First-principles data

Formula & Case & Theory & Remark & net Mo GPC at 300 °C [atoms/nm²] & net Mo GPC at 400 °C [atoms/nm²] \\
\hline
thermal ALD of Mo on Mo(110) using Mo(C6H6)(CO)3 and (CH3)2NNH2 & doses: 10 Pa for 2 s then 100 Pa for 10 s, with 5 s purges & a mean-field microkinetic model on r²SCAN+rVV10//rev-vdW-DF2 (worse than guessing on published processes) & this model missed its lab check; the model has no sink for the precursor's carbon, so any that stays limits growth; no growth of Mo, with solid C favoured; that may be false, as this functional puts deposition too far uphill; the precursor alone deposits more if its residues can form a compound & 0.00 & 0.00 \\